Computed values

Formula  Space group  Method  Bulk modulus [GPa]
Sn3Ti3Sc2  P63/mcm, no. 193  r²SCAN  85